## monoclinic Zn2GeSiN4 (space group #4)
Boltzmann equation in r2SCAN results
wave-like tunneling fraction of the lattice thermal conductivity at 300 K from the Boltzmann transport equation with r2SCAN: 0.32 %
anisotropy factor κ_lat(max)/κ_lat(min) at T = 300 K from the BTE with the r2SCAN meta-GGA: 1.21
lattice thermal conductivity along the least conductive direction at 300 K (BTE, r2SCAN): 43.94 W/mK
mean relative phonon linewidth at 300 K (BTE, r2SCAN): 0.66 %
directionally averaged lattice thermal conductivity κL at 300 K from the r2SCAN phonon BTE: 47.68 W/mK
isotropically averaged lattice contribution to the thermal conductivity for a crystallite size of 20 nm at 300 K (DFT, r2SCAN): 4.7 W/mK

## Zn2GeSiP4 (space group I-4)
Boltzmann equation in r2SCAN results
wave-like tunneling fraction of the lattice thermal conductivity at 300 K from the Boltzmann transport equation with r2SCAN: 0.30 %
anisotropy factor κ_lat(max)/κ_lat(min) at T = 300 K from the BTE with the r2SCAN meta-GGA: 1.06
lattice thermal conductivity along the least conductive direction at 300 K (BTE, r2SCAN): 29.44 W/mK
mean relative phonon linewidth at 300 K (BTE, r2SCAN): 0.74 %
mean phonon thermal conductivity at 300 K calculated with the r2SCAN functional: 30.65 W/mK

## tetragonal SrCa2Co3N3 (space group #131)
Boltzmann equation in r2SCAN results
wave-like tunneling fraction of the lattice thermal conductivity at 300 K from the Boltzmann transport equation with r2SCAN: 3.49 %
r2SCAN average phonon linewidth-to-frequency ratio at 300 K: 1.0 %

## rhombohedral ScAl(BO3)2 (space group #148)
Boltzmann equation in r2SCAN results
wave-like tunneling fraction of the lattice thermal conductivity at 300 K from the Boltzmann transport equation with r2SCAN: 1.79 %
anisotropy factor κ_lat(max)/κ_lat(min) at T = 300 K from the BTE with the r2SCAN meta-GGA: 1.15
lattice thermal conductivity along the least conductive direction at 300 K (BTE, r2SCAN): 19.77 W/mK
mean relative phonon linewidth at 300 K (BTE, r2SCAN): 0.84 %
directionally averaged lattice thermal conductivity κL at 300 K from the r2SCAN phonon BTE: 21.79 W/mK

## ilmenite-type lithium metaniobate
Boltzmann equation in r2SCAN results
wave-like tunneling fraction of the lattice thermal conductivity at 300 K from the Boltzmann transport equation with r2SCAN: 19.15 %
anisotropy factor κ_lat(max)/κ_lat(min) at T = 300 K from the BTE with the r2SCAN meta-GGA: 1.36
minimum over directions of the r2SCAN lattice thermal conductivity (LTC) at 300 K: 2.40 W/mK
mean relative phonon linewidth at 300 K (BTE, r2SCAN): 7.40 %
directionally averaged lattice thermal conductivity κL at 300 K from the r2SCAN phonon BTE: 2.92 W/mK
experiment: LiNbO3 (trigonal, R3c): thermal conductivity = 4.2 W/(m K) (298 K)

## trigonal CuBe3AlO5 (space group #156)
Boltzmann equation in r2SCAN results
wave-like tunneling fraction of the lattice thermal conductivity at 300 K from the Boltzmann transport equation with r2SCAN: 0.20 %
anisotropy factor κ_lat(max)/κ_lat(min) at T = 300 K from the BTE with the r2SCAN meta-GGA: 3.37
lattice thermal conductivity along the least conductive direction at 300 K (BTE, r2SCAN): 34.32 W/mK
mean relative phonon linewidth at 300 K (BTE, r2SCAN): 0.40 %
directionally averaged lattice thermal conductivity κL at 300 K from the r2SCAN phonon BTE: 88.54 W/mK

## monoclinic Be2Si2AsP3 (space group #5)
Boltzmann equation in r2SCAN results
wave-like tunneling fraction of the lattice thermal conductivity at 300 K from the Boltzmann transport equation with r2SCAN: 0.06 %
anisotropy factor κ_lat(max)/κ_lat(min) at T = 300 K from the BTE with the r2SCAN meta-GGA: 1.07
lattice thermal conductivity along the least conductive direction at 300 K (BTE, r2SCAN): 80.44 W/mK
mean relative phonon linewidth at 300 K (BTE, r2SCAN): 0.24 %
mean phonon thermal conductivity at 300 K calculated with the r2SCAN functional: 82.43 W/mK

## Cu2AgSnP7 (space group P-1)
Boltzmann equation in r2SCAN results
wave-like tunneling fraction of the lattice thermal conductivity at 300 K from the Boltzmann transport equation with r2SCAN: 9.17 %
anisotropy factor κ_lat(max)/κ_lat(min) at T = 300 K from the BTE with the r2SCAN meta-GGA: 1.29
lattice thermal conductivity along the least conductive direction at 300 K (BTE, r2SCAN): 1.54 W/mK
mean relative phonon linewidth at 300 K (BTE, r2SCAN): 1.99 %
directionally averaged lattice thermal conductivity κL at 300 K from the r2SCAN phonon BTE: 1.76 W/mK

## Zn2Pt2SnO8 (space group P43212)
Boltzmann equation in r2SCAN results
wave-like tunneling fraction of the lattice thermal conductivity at 300 K from the Boltzmann transport equation with r2SCAN: 2.33 %
ratio of the largest to the smallest principal lattice thermal conductivity at 300 K calculated with r2SCAN: 1.1
minimum over directions of the r2SCAN lattice thermal conductivity (LTC) at 300 K: 11.66 W/mK
r2SCAN average phonon linewidth-to-frequency ratio at 300 K: 0.9 %
directionally averaged lattice thermal conductivity κL at 300 K from the r2SCAN phonon BTE: 12.12 W/mK

## trigonal CuAu2TaTe4 (space group #144)
Boltzmann equation in r2SCAN results
wave-like tunneling fraction of the lattice thermal conductivity at 300 K from the Boltzmann transport equation with r2SCAN: 3.59 %
anisotropy factor κ_lat(max)/κ_lat(min) at T = 300 K from the BTE with the r2SCAN meta-GGA: 1.01
lattice thermal conductivity along the least conductive direction at 300 K (BTE, r2SCAN): 1.56 W/mK
mean relative phonon linewidth at 300 K (BTE, r2SCAN): 2.58 %
directionally averaged lattice thermal conductivity κL at 300 K from the r2SCAN phonon BTE: 1.56 W/mK

## monoclinic Hf3SnO8 (space group #3)
Boltzmann equation in r2SCAN results
wave-like tunneling fraction of the lattice thermal conductivity at 300 K from the Boltzmann transport equation with r2SCAN: 2.68 %
anisotropy factor κ_lat(max)/κ_lat(min) at T = 300 K from the BTE with the r2SCAN meta-GGA: 1.55
minimum over directions of the r2SCAN lattice thermal conductivity (LTC) at 300 K: 8.50 W/mK
mean relative phonon linewidth at 300 K (BTE, r2SCAN): 1.28 %
directionally averaged lattice thermal conductivity κL at 300 K from the r2SCAN phonon BTE: 11.41 W/mK

## monoclinic Se8S (space group #5)
Boltzmann equation in r2SCAN+rVV10 results
wave-like tunneling fraction of the lattice thermal conductivity at 300 K from the Boltzmann transport equation with r2SCAN: 8.20 %
anisotropy factor κ_lat(max)/κ_lat(min) at T = 300 K from the BTE with the r2SCAN meta-GGA: 5.47
lattice thermal conductivity along the least conductive direction at 300 K (BTE, r2SCAN): 0.64 W/mK
mean relative phonon linewidth at 300 K (BTE, r2SCAN): 3.19 %
directionally averaged lattice thermal conductivity κL at 300 K from the r2SCAN phonon BTE: 1.60 W/mK

## monoclinic Te4S (space group #5)
Boltzmann equation in r2SCAN+rVV10 results
wave-like tunneling fraction of the lattice thermal conductivity at 300 K from the Boltzmann transport equation with r2SCAN: 10.11 %
anisotropy factor κ_lat(max)/κ_lat(min) at T = 300 K from the BTE with the r2SCAN meta-GGA: 1.82
lattice thermal conductivity along the least conductive direction at 300 K (BTE, r2SCAN): 0.85 W/mK
mean relative phonon linewidth at 300 K (BTE, r2SCAN): 2.34 %
directionally averaged lattice thermal conductivity κL at 300 K from the r2SCAN phonon BTE: 1.19 W/mK

## monoclinic Ir2Pt3P10 (space group #14)
Boltzmann equation in r2SCAN results
wave-like tunneling fraction of the lattice thermal conductivity at 300 K from the Boltzmann transport equation with r2SCAN: 0.30 %
anisotropy factor κ_lat(max)/κ_lat(min) at T = 300 K from the BTE with the r2SCAN meta-GGA: 1.40
lattice thermal conductivity along the least conductive direction at 300 K (BTE, r2SCAN): 35.86 W/mK
mean relative phonon linewidth at 300 K (BTE, r2SCAN): 0.22 %
mean phonon thermal conductivity at 300 K calculated with the r2SCAN functional: 44.5 W/mK

## Ru4Os5Ga3Al3Si9 (space group P-1), temperature: 300
Boltzmann equation in r2SCAN results
wave-like tunneling fraction of the lattice thermal conductivity at 300 K from the Boltzmann transport equation with r2SCAN: 10.33 %

## cubic Mg3CdSe4 (space group #215)
Boltzmann equation in r2SCAN+rVV10 results
wave-like tunneling fraction of the lattice thermal conductivity at 300 K from the Boltzmann transport equation with r2SCAN: 1.50 %
anisotropy factor κ_lat(max)/κ_lat(min) at T = 300 K from the BTE with the r2SCAN meta-GGA: 1.00
lattice thermal conductivity along the least conductive direction at 300 K (BTE, r2SCAN): 8.50 W/mK
mean relative phonon linewidth at 300 K (BTE, r2SCAN): 0.84 %
mean phonon thermal conductivity κph at 300 K calculated using r2SCAN with van der Waals corrections: 8.5 W/mK